orthorhombic Lu5Mn2C7 [#65] was studied in DFT-PBE, where its largest atomic spin magnetic moment equals 0.830 μ_B.

monoclinic C7H10O5 [#4] (at a pressure of 2 GPa) was studied in r²SCAN+D3(BJ), where its length of lattice vector a equals 4.954 Å, its lattice parameter c equals 9.313 Å, its crystal density equals 1.685 g/cm³, its mean nearest-neighbour distance equals 1.142 Å, its shortest O nearest-neighbour distance equals 0.990 Å and its longest O bond length in the first coordination shell equals 1.473 Å.

Within DFT-HSE06, monoclinic CuCoSb2O7 [#5] (at a pressure of 8 GPa) is found to have a total magnetic moment per atom of 0.36 μB/atom.

Within LDA (VWN), L12 NiPt3 [#221] (remark: doubtful) is found to have a total magnetic moment per atom of 0.28 μB/atom.

cubic Mg6SnSiNF [#216] was studied in PET-MAD-S 1.6 (machine-learned potential), where its bulk modulus B equals 71 GPa.

Within DFT-r2SCAN, orthorhombic MnCr4Ir4 [#44] (remark: not the ground state; doubtful) is found to have a crystal density of 13.87 g/cm³, a mean nearest-neighbour distance of 2.614 Å, a length of lattice vector a of 3.714 Å, a lattice constant b of 8.179 Å, a lattice parameter c of 8.134 Å and a mean Mn-site bond distance (CN = 12) of 2.719 Å.

Within DFT-r2SCAN, tetragonal PdAu2Zn5 [#139] (at a pressure of 8 GPa) is found to have an electronic DOS in a window of about ±0.2 eV centered on the Fermi energy of 0.201 states/eV per atom.

cubic MnRhAgSn [#216] was studied in MS1, where its formation energy equals -0.23 eV/atom.

orthorhombic SrNiF4 [#63] was studied in DFT-PBEsol, where its formation energy equals -2.74 eV/atom.

Within M06-SX, CuFe5Se8 [F-43m] (remark: doubtful: the run may have ended in a false, metastable or unconverged electronic or spin state) is found to have a total magnetic moment per atom of 0.51 μB/atom.

rhombohedral Hf2Mn3Ni [#166] was studied in PBEsol+DMFT, where its largest long-lived d-shell local moment in the paramagnetic state equals 0.404 μ_B, its maximum short-time (τ = 0) d-shell moment equals 2.034 μ_B and its quasi-particle mass in units of the bare band mass equals 1.361.

Within DFT-PBEsol, monoclinic AlNi [#12] is found to have an electronic DOS in a window of about ±0.2 eV centered on the Fermi energy of 0.398 states/eV per atom.

Within DFT-r2SCAN, tetragonal Cd2SiTe4 [#121] is found to have a formation energy of -0.36 eV/atom.

Within PET-OMAD-S+D3(BJ) (machine-learned potential), triclinic SnCd2ZnSe4 [#1] is found to have a G_VRH of 11.87 GPa, a Hill-averaged Young's modulus of 32.65 GPa, a Poisson's ratio (Hill) of 0.376, a polycrystalline longitudinal sound velocity of 3.157 km/s, a polycrystalline transverse sound velocity of 1.409 km/s and a Debye temperature from elastic constants of 161.5 K.

Within r²SCAN+rVV10, monoclinic ZrV2SeS5 [#8] is found to have a crystal density of 4.029 g/cm³, a mean nearest-neighbour distance of 2.393 Å, a length of lattice vector a of 5.878 Å, a lattice constant b of 10.44 Å, a lattice parameter c of 5.809 Å and an angle between the a and c axes of the conventional cell of 90.02 deg.

Within DFT-r2SCAN, Ca2AgSbS4 [Cmmm] is found to have a volume per atom of 22.3 Å³/atom.